Calculated properties

Q: What does r²SCAN give for BaNiSn [C2/m, No. 12] (remark: doubtful)?
A: The a is 12.71 angstrom, the cell parameter along the c axis is 6.030 angstrom and the mean nearest-neighbour distance of Ba is 2.987 angstrom.

Task: estimate the GGA-PBEsol result for Fe₆Sc₂N [P4/mmm, No. 123].
Answer: a 3.945 angstrom, cell parameter along the c axis 6.736 angstrom, volumetric mass density 6.953 g/cm³, avg. NN distance r_NN 2.190 angstrom and average bond length from Sc to its 12 closest atoms 2.661 angstrom

Task: estimate the GGA-PBEsol result for rock-salt PbSe [Fm3̄m, No. 225].
Answer: a 6.102 angstrom, volumetric mass density 8.368 g/cm³, avg. NN distance r_NN 3.051 angstrom and average bond length from Se to its 6 closest atoms 3.051 angstrom
Experiment gives PbSe (Fm-3m) a = 6.128 Å (NaCl (B1) type, X-ray analysis) and a density of 8.26 g/cm³ (rock salt).

Q: What does r²SCAN give for ordered Hg₀.₇₅Zn₀.₂₅S₀.₅Te₀.₅ [P3m1, No. 156]?
A: The a is 4.336 angstrom, the cell parameter along the c axis is 14.26 angstrom, the volumetric mass density is 7.059 g/cm³, the avg. NN distance r_NN is 2.554 angstrom and the average bond length from S to its 4 closest atoms is 2.583 angstrom.

Task: estimate the r²SCAN result for LaPd2SbP [P4/nmm].
Answer: a 4.520 angstrom, cell parameter along the c axis 10.04 angstrom, volumetric mass density 8.162 g/cm³, avg. NN distance r_NN 2.690 angstrom and average bond length from P to its 4 closest atoms 2.451 angstrom

Q: What does HSE give for CuPt-ordered In₀.₅Ga₀.₅As [R3m, No. 160]?
A: The a is 4.164 angstrom, the cell parameter along the c axis is 20.49 angstrom, the volumetric mass density is 5.414 g/cm³, the avg. NN distance r_NN is 2.506 angstrom and the average bond length from In to its 4 closest atoms is 2.604 angstrom.

Q: What does r²SCAN give for AuIn₄Sb [R3̄m, No. 166]?
A: The a is 4.652 angstrom, the cell parameter along the c axis is 26.32 angstrom, the volumetric mass density is 7.860 g/cm³, the avg. NN distance r_NN is 2.891 angstrom and the average bond length from In to its 3 closest atoms is 2.931 angstrom.

Task: estimate the GGA-PBEsol result for Fe2ZnSi [P4/mmm].
Answer: a 2.764 angstrom, cell parameter along the c axis 5.743 angstrom, volumetric mass density 7.765 g/cm³, avg. NN distance r_NN 2.386 angstrom and average bond length from Fe to its 13 closest atoms 2.543 angstrom

Q: What does r2SCAN+D3(BJ) give for a sheet of TaNbCSe2 (two layers, turned 180°, Se over Nb)?
A: The a is 3.321 angstrom, the avg. NN distance r_NN is 2.386 angstrom, the thickness d from the bottommost to the topmost atom is 14.88 angstrom and the centre-to-centre interlayer spacing is 9.009 angstrom.

Task: estimate the HSE result for CdSiN₂ [I4̄2d, No. 122].
Answer: a 4.795 angstrom, cell parameter along the c axis 8.178 angstrom, volumetric mass density 5.953 g/cm³, avg. NN distance r_NN 1.879 angstrom and average bond length from Si to its 4 closest atoms 1.746 angstrom

Q: What does HSE give for SrC₂ [C2/m, No. 12]?
A: The a is 7.633 angstrom, the unit-cell parameter b is 4.100 angstrom, the cell parameter along the c axis is 7.811 angstrom, the volumetric mass density is 3.184 g/cm³, the avg. NN distance r_NN is 1.751 angstrom and the β angle of the conventional unit cell is 107.7 °.
In experiments on SrC2 (tetragonal, I4/mmm), the density is 3.2 g/cm³.

Task: estimate the r²SCAN result for Sr₂Zn₂In₄SnPb [P4mm, No. 99] (SL with (m, n) = (2, 2)) (remark: doubtful: the k-mesh, or the interpolation on it, may be too coarse).
Answer: a 4.776 angstrom, cell parameter along the c axis 23.74 angstrom, mean nearest-neighbour distance of Sn 2.641 angstrom and mean nearest-neighbour distance of Pb 2.718 angstrom

Q: What does HSE06+D3 give for a sheet of Mg₂Ga₂S₅ (parallel-stacked bilayer, S on top of S)?
A: The a is 3.684 angstrom, the avg. NN distance r_NN is 2.337 angstrom, the thickness d from the bottommost to the topmost atom is 27.91 angstrom and the centre-to-centre interlayer spacing is 15.89 angstrom.

Task: estimate the HSE result for RbAuC₂ [P4₂/mmc, No. 131].
Answer: a 5.181 angstrom, cell parameter along the c axis 8.367 angstrom, volumetric mass density 4.531 g/cm³, avg. NN distance r_NN 1.957 angstrom and average bond length from Au to its 2 closest atoms 1.973 angstrom

Task: estimate the r²SCAN result for SrPd₂Al [Pmmn, No. 59].
Answer: a 4.283 angstrom, unit-cell parameter b 6.941 angstrom, cell parameter along the c axis 5.965 angstrom, volumetric mass density 6.132 g/cm³, avg. NN distance r_NN 2.720 angstrom and average bond length from Sr to its 14 closest atoms 3.464 angstrom

Task: estimate the r²SCAN result for Hf2GaC [R3m].
Answer: a 3.265 angstrom, cell parameter along the c axis 21.13 angstrom, volumetric mass density 11.20 g/cm³, avg. NN distance r_NN 2.428 angstrom and average bond length from C to its 6 closest atoms 2.261 angstrom

Q: What does rev-vdW-DF2 give for a sheet of NpO₂F₂?
A: The a is 4.188 angstrom, the avg. NN distance r_NN is 2.033 angstrom and the thickness d from the bottommost to the topmost atom is 3.551 angstrom.

Task: estimate the r2SCAN+D3(BJ) result for a sheet of InGaSe2 (two layers, parallel, Se over Ga).
Answer: a 3.878 angstrom, avg. NN distance r_NN 2.555 angstrom, thickness d from the bottommost to the topmost atom 13.38 angstrom and centre-to-centre interlayer spacing 8.313 angstrom

Task: estimate the r²SCAN result for MgY₃Al₂ [P4/mmm, No. 123].
Answer: a 3.651 angstrom, cell parameter along the c axis 11.11 angstrom, volumetric mass density 3.868 g/cm³, avg. NN distance r_NN 3.149 angstrom and average bond length from Mg to its 14 closest atoms 3.436 angstrom

Task: estimate the r²SCAN result for ScSe [P6₃/mmc, No. 194].
Answer: a 3.826 angstrom, cell parameter along the c axis 12.92 angstrom, volumetric mass density 5.024 g/cm³, avg. NN distance r_NN 2.709 angstrom and average bond length from Sc to its 6 closest atoms 2.738 angstrom

Task: estimate the GGA-PBEsol result for Y2Co3RuGe4 [P-4m2].
Answer: a 4.000 angstrom, cell parameter along the c axis 9.905 angstrom, volumetric mass density 7.818 g/cm³, avg. NN distance r_NN 2.488 angstrom and average bond length from Ge to its 5 closest atoms 2.377 angstrom

Task: estimate the r²SCAN result for ordered GaP₀.₅As₀.₅ [Cm, No. 8].
Answer: a 14.58 angstrom, unit-cell parameter b 3.918 angstrom, cell parameter along the c axis 6.781 angstrom, volumetric mass density 4.748 g/cm³, avg. NN distance r_NN 2.385 angstrom and β angle of the conventional unit cell 117.7 °

Task: estimate the HSE06+D3 result for ordered Mo₀.₇₅W₀.₂₅SSe [Pm, No. 6].
Answer: a 5.528 angstrom, unit-cell parameter b 3.200 angstrom, cell parameter along the c axis 12.87 angstrom, volumetric mass density 6.681 g/cm³, avg. NN distance r_NN 2.421 angstrom and β angle of the conventional unit cell 90.06 °

Q: What does GGA-PBEsol give for TaFeNi2 [P4/mmm]?
A: The a is 3.558 angstrom, the cell parameter along the c axis is 3.742 angstrom, the volumetric mass density is 12.41 g/cm³, the avg. NN distance r_NN is 2.516 angstrom and the average bond length from Ta to its 12 closest atoms is 2.560 angstrom.

Q: What does GGA-PBEsol give for ZrMnZn₃Cu [R3m, No. 160]?
A: The a is 4.950 angstrom, the cell parameter along the c axis is 11.95 angstrom, the volumetric mass density is 7.974 g/cm³, the avg. NN distance r_NN is 2.588 angstrom and the average bond length from Cu to its 6 closest atoms is 2.451 angstrom.

Q: What does GGA-PBEsol give for Mn₂FeNi [Cmmm, No. 65] (remark: doubtful)?
A: The a is 4.864 angstrom, the unit-cell parameter b is 6.987 angstrom, the cell parameter along the c axis is 2.435 angstrom, the volumetric mass density is 9.007 g/cm³, the avg. NN distance r_NN is 2.432 angstrom and the average bond length from Fe to its 12 closest atoms is 2.446 angstrom.

Q: What does GGA-PBEsol give for rock-salt KBr?
A: The a is 6.556 angstrom, the volumetric mass density is 2.805 g/cm³, the avg. NN distance r_NN is 3.278 angstrom and the average bond length from K to its 6 closest atoms is 3.278 angstrom.
Measurements on it find a = 6.598 Å (fcc, 298 K) and a density of 2.75 g/cm³ (rocksalt).

Q: What does HSE give for ordered Mg₀.₇₅Zn₀.₂₅Se₀.₅Te₀.₅ [Pmm2, No. 25]?
A: The a is 4.325 angstrom, the unit-cell parameter b is 8.724 angstrom, the cell parameter along the c axis is 6.128 angstrom, the volumetric mass density is 3.960 g/cm³, the avg. NN distance r_NN is 2.597 angstrom and the average bond length from Se to its 4 closest atoms is 2.587 angstrom.

Q: What does GGA-PBEsol give for hcp Ni?
A: The a is 2.448 angstrom, the cell parameter along the c axis is 4.015 angstrom, the volumetric mass density is 9.358 g/cm³, the avg. NN distance r_NN is 2.448 angstrom and the average bond length from Ni to its 12 closest atoms is 2.451 angstrom.
When it is measured, a = 2.49 Å (α, hcp). When Ni (α) is measured, the density is 8.9 g/cm³ (293 K).

Task: estimate the r²SCAN result for TaIr₅ [C2/m, No. 12].
Answer: a 8.715 angstrom, unit-cell parameter b 3.887 angstrom, cell parameter along the c axis 5.484 angstrom, volumetric mass density 21.52 g/cm³, avg. NN distance r_NN 2.729 angstrom and β angle of the conventional unit cell 108.4 °

Q: What does HSE give for MoN₂ [P6̄m2, No. 187]?
A: The a is 2.887 angstrom, the cell parameter along the c axis is 3.851 angstrom, the volumetric mass density is 7.406 g/cm³, the avg. NN distance r_NN is 1.616 angstrom and the average bond length from Mo to its 6 closest atoms is 2.072 angstrom.

Task: estimate the r²SCAN result for ordered Ba₀.₇₅Sr₀.₂₅CaSn [Pm, No. 6].
Answer: a 8.789 angstrom, unit-cell parameter b 5.283 angstrom, cell parameter along the c axis 9.670 angstrom, volumetric mass density 4.197 g/cm³, avg. NN distance r_NN 3.350 angstrom and β angle of the conventional unit cell 90.22 °